Simulation summary

At the HSE06 hybrid DFT level, MoCu3Te4 [P-43m] (remark: doubtful: a missing or small moment may come from starting with too little spin, or none) shows a density of states within about 0.2 eV of the Fermi level of 0.621 states/eV per atom. According to r2SCAN+SOC, PdNiSn2 [P21/m] (at 6 GPa) has a density of states within about 0.2 eV of the Fermi level of 0.281 states/eV per atom. At the DFT-LDA level, monoclinic CrPTe3 [#12] shows a density of states within about 0.2 eV of the Fermi level of 0.379 states/eV per atom, a spin polarisation near the Fermi level of -8.60 % and a largest spin moment on one atom of 2.597 μB. At the optB86b-vdW level, Nb3Hf3GeSi2 [P-62m] shows a density of states within about 0.2 eV of the Fermi level of 0.508 states/eV per atom.